Calculated properties

compound	case	theory	remark	result
monatomic S adsorbed on bare (100)-oriented silicon with p(2×2) dimer buckling	coverage 0.85 per nm²	r2SCAN+rVV10	-	net Bader charge on the adsorbate -1.26 e; vacuum level shift on adsorption 0.05 eV; magnitude of the adsorbate's Hirshfeld spin moment 0.00 μB
adsorbed O atom on O-precovered Ru(0001), precoverage 5.0 × 10¹⁴ cm⁻²	1.59 nm² cell	rev-vdW-DF2	-	net Bader charge on the adsorbate -0.79 e; work function change on adsorption 0.09 eV; highest harmonic wavenumber of the adsorbate 507 cm-1
Al(CH3)3 adsorbed on Al-terminated θ-CuAl2(001) precovered with 2.2 acac per nm²	1.83 nm² cell, acac: acetylacetonate	rev-vdW-DF2	the layer has a lower arrangement that the search missed	net Bader charge on the adsorbate -0.02 e; work function change on adsorption 0.11 eV; highest harmonic wavenumber of the adsorbate 3007 cm-1
CH3O adsorbed on Co/Si-terminated CoSi(100)	-	rev-vdW-DF2	-	net Bader charge on the adsorbate -0.77 e; work function change on adsorption (one adsorbate per 1.17 nm²) -0.33 eV; highest harmonic wavenumber of the adsorbate 3030 cm-1
Mo(N(CH3)2) adsorbed on Si-terminated hexagonal MoSi2(10-11)	-	rev-vdW-DF2	-	net Bader charge on the adsorbate 0.20 e; work function change on adsorption (one adsorbate per 1.07 nm²) -0.90 eV; highest harmonic wavenumber of the adsorbate 3011 cm-1
c-C(CHCH$_{2}$)CHCHCHCH/Rh(211)	-	rev-vdW-DF2	-	net Bader charge on the adsorbate -0.24 e; work function change on adsorption (one adsorbate per 1.07 nm²) -0.79 eV; highest harmonic wavenumber of the adsorbate 3106 cm-1
Mo(110) with adsorbed MoHOCl$_{2}$	-	rev-vdW-DF2	a pose with a barely broken bond is lower; some starts fell apart, so it may be short-lived	net Bader charge on the adsorbate -2.00 e; work function change on adsorption (one adsorbate per 1.12 nm²) -0.23 eV; highest harmonic wavenumber of the adsorbate 1115 cm-1
AlMe2Cl adsorbed on α-cristobalite SiO2(101) with 4.9 Si-H per nm²	coverage 0.61 per nm², intact	r2SCAN+rVV10	-	net Bader charge on the adsorbate 0.03 e; vacuum level shift on adsorption 0.42 eV
tBuNH2 adsorbed on β-Si3N4(0001) with 6.0 NH2 and 6.0 NH per nm²	coverage 0.67 per nm², intact	r2SCAN+rVV10	-	net Bader charge on the adsorbate -0.01 e; vacuum level shift on adsorption 0.14 eV
SiH3(NMe2) adsorbed on bare MgO(100)	coverage 0.71 per nm², intact	r2SCAN+rVV10	-	net Bader charge on the adsorbate -0.07 e; vacuum level shift on adsorption 0.23 eV
Al(tBu)3 adsorbed on hydroxylated α-Al2O3(0001), with 15.3 bridging OH per nm²	coverage 0.73 per nm², intact	r2SCAN+rVV10	a bond of the surface opens	net Bader charge on the adsorbate 0.01 e; vacuum level shift on adsorption 1.60 eV
CCCC on Si-terminated TaSi$_{2}$(10$\bar{1}$2)	-	rev-vdW-DF2	-	net Bader charge on the adsorbate -4.44 e; work function change on adsorption (one adsorbate per 1.53 nm²) -0.01 eV; highest harmonic wavenumber of the adsorbate 1176 cm-1
Ir(111) with adsorbed CH$_{2}$CH(CH$_{2}$)O	-	rev-vdW-DF2	-	net Bader charge on the adsorbate -0.53 e; work function change on adsorption (one adsorbate per 1.03 nm²) -0.44 eV; highest harmonic wavenumber of the adsorbate 2992 cm-1
SiH2I2 adsorbed on Si-terminated CoSi2(111) precovered with 16.1 Si per nm²	1.12 nm² cell	rev-vdW-DF2	-	net Bader charge on the adsorbate 0.00 e; work function change on adsorption -0.29 eV; highest harmonic wavenumber of the adsorbate 2186 cm-1
NH adsorbed on hydroxylated monoclinic HfO$_{2}$($\bar{1}$11) with 2.3 × 10¹⁴ terminal and 2.3 × 10¹⁴ bridging OH per cm²	coverage 0.76 per nm², intact	r2SCAN+rVV10	-	net Bader charge on the adsorbate -0.38 e; vacuum level shift on adsorption -0.32 eV; magnitude of the adsorbate's Hirshfeld spin moment 0.00 μB
GaCl$_{3}$ on a distorted clean cubic TaN(100) surface	coverage 0.65 per nm², intact	r2SCAN+rVV10	partly dissociated, with a bond stretched by over 18%; the thin slab distorts; the surface is metastable, as it has a lower form; at best metastable, as a reacted form is lower in r2SCAN+rVV10	net Bader charge on the adsorbate -1.15 e; work function change on adsorption 1.10 eV
N$_{2}$H$_{4}$ adsorbed on TiN(111) terminated by a complete O layer on the sites of the next N layer	coverage 1.08 per nm², intact	r2SCAN+rVV10	an idealized termination	net Bader charge on the adsorbate 0.22 e; work function change on adsorption -0.98 eV
SiN(C(CH3)(NCH3))(CH3) adsorbed on Ni/Si-terminated NiSi(111)	-	rev-vdW-DF2	-	net Bader charge on the adsorbate -0.31 e; work function change on adsorption (one adsorbate per 1.16 nm²) -1.59 eV; highest harmonic wavenumber of the adsorbate 3072 cm-1
EtCOOH adsorbed on bare NiAl(110)	coverage 1.08 per nm², intact	r2SCAN+rVV10	-	net Bader charge on the adsorbate -0.17 e; work function change on adsorption -1.26 eV
SiCl4 adsorbed on bare Pt(111)	coverage 0.94 per nm², intact	r2SCAN+rVV10	partly dissociated, with a bond stretched by over 18%; at best metastable, as a reacted form is lower in r2SCAN+rVV10	net Bader charge on the adsorbate 0.20 e; work function change on adsorption -0.11 eV
W(110) with adsorbed WHBr	-	rev-vdW-DF2	-	net Bader charge on the adsorbate -0.59 e; work function change on adsorption (one adsorbate per 1.14 nm²) -0.30 eV; highest harmonic wavenumber of the adsorbate 1459 cm-1